{"compound": "Fe5Si2P", "space_group": "I4/mcm", "method": "r2SCAN", "maximum atomic magnetic moment μ_max [μ_B]": 2.27, "μ_0M_s [T]": 1.31, "absolute spin polarisation at the Fermi level [%]": 61, "energy by which FM order is favored over the best competing order [meV per magnetic atom]": 26}